DFT results

* rock-salt MgSe (space group Fm-3m), Al on Mg's site: HSE06 (0/+1) donor level above the valence band 2.42 eV, (0/+1) donor level below the conduction band 0.23 eV, (−1/0) acceptor level above the valence band 2.58 eV, (−1/0) acceptor level below the conduction band 0.08 eV
* ordered Hf0.75Zr0.25S2 (space group R-3m), Fe substitutional on Hf (FeHf): HSE06 (remark: further charges may be stable) (−1/+1) transition level above the valence band 0.18 eV, (−1/+1) transition level below the conduction band 1.52 eV, (−2/−1) double acceptor level above the valence band 1.36 eV, (−2/−1) double acceptor level below the conduction band 0.34 eV